Simulation summary

According to rev-vdW-DF2 on r2SCAN+rVV10 geometries, the reaction B-N + H2 → B-H + H-N of one molecule with one B-N bond in sp²-bonded amorphous BN (a single typical 1.46 Å bond between the attacked B (bound to 3 N) and the leaving N (bound to 3 B, angles to the bond 119° and 129°)) (remark: the same calculation in r2SCAN+rVV10 missed its lab check on reaction energies; the glass is a bond-switching model; the attacked bond doesn't fully break) has a reaction energy ΔE referenced to the isolated molecule and the bare glass, negative if favorable of 0.74 eV.
At the harmonic transition-state theory on rev-vdW-DF2 level, the reaction Zn(C2H5)Cl* → Zn(C2H5)* + Cl* on Rh(111) (remark: this method missed its lab check on barriers; no saddle, as the path falls straight to the products; a reactant or product has no intact minimum) shows a log10 of the reverse rate constant in s⁻¹ at 300 °C, per site at unit coverages of 9.7.
At the r2SCAN level, an O atom (bonded to 3 In and 1 Ga at 1.84 to 2.30 Å) in amorphous InGaO_x (In/Ga = 1/1) (defect-free, melt-quenched sample 3) (remark: such values missed their lab check; a learned potential made the glass) shows a ¹⁷O quadrupolar coupling constant C_Q of -2.12 MHz and an asymmetry parameter of the nuclear quadrupole interaction of 0.02.
At the RPBE on rescaled r2SCAN geometries level, a freestanding 3.08 nm (100) film of cubic Ir [Fm-3m, No. 225] (16 ML thick) (remark: this method missed its lab check on elements' work functions) shows an electron work function of 5.41 eV.
According to r2SCAN, the recoil ejection of SiH from the surface of H-passivated 2×1 Si(100) surface with each dimer atom capped by a single H (kick 25° from the outward normal at a random open azimuth to the group SiH as a whole, which has 3 Si-Si bonds to the surface and whose Si lies 1.39 Å below the highest atom, 1.18 nm² cell at 0 K) (remark: Bader's method divides the host's own bonds unreliably) has a QTAIM charge of the kicked Si atom prior to the kick of 0.60 e and an avg. Bader charge (bonded Si neighbors, pre-kick) of 0.22 e.
According to r2SCAN, an O atom (of a hydroxyl; neighbours Ga at 1.87 Å (which has 4 O), In at 2.26 Å (6 O); H at 0.983 Å; 0.98 Å from the defect) at interstitial H (charge +1; as a hydroxyl; nearest metals Ga at 2.4 Å, Ga at 2.6 Å, In at 2.7 Å, In at 2.8 Å and Ga at 2.9 Å) in InGaZnO4 (amorphous, quench rate = 270 K/ps) (remark: not checked against measurements; a learned potential made the glass; without the cell's charged background, about 0.2 eV higher per unit of positive charge; with the core hole its sign may differ) has an initial-state chemical shift of the O 1s binding energy from its mean in the defect-free film of 1.28 eV and an O 1s binding energy shift in the initial-state approximation, relative to the same atom without the defect of 1.55 eV.
At the r2SCAN+rVV10 level, HfO2:(Gd,Ta) in the polar Pca2₁ phase, on 12.5% and 12.5% of cation sites respectively (σ = 0, single SQS configuration, Hf24Gd4Ta4O64) shows a mean Z* of Gd of 4.04 e, a mean Z* of Hf of 5.24 e, a mean Z* of Ta of 6.21 e and a mean Z* of O of -2.60 e.
According to LDA, the polar Pca2₁ phase of HfO2 with 6.25 cat.% Ti (biaxially strained (0%) (111) film, single Hf30Ti2O64 SQS, coherent polarization reversal by exchange of the polar and nonpolar spacer layers) (remark: not checked against measurements) has a ferroelectric switching barrier of 101.4 meV per formula unit, a reaction energy of polarization switching, E_final − E_initial, without dopant rearrangement of 0.0 meV per formula unit and a spontaneous polarization Ps (half the switched charge along c) of 57.6 μC cm⁻².